4H-SiC (space group P63mc), Mo on Si's site, 4H polytype, charge 0, spin 1, on the quasi-cubic site of Si, about C3v symmetry, nucleus: C with 3 Si at 1.86 to 1.87 Å and 1 Mo at 2.02 Å, 2.02 Å from the atom with the most spin, mean of 3 alike by DD-PBE0 on HSE06 geometries => ¹³C Fermi contact term a -11.5 MHz, b(¹³C) (where A∥ = a + 2b) 0.61 MHz, site spin magnetisation (Voronoi-cell integration) 0.037 electrons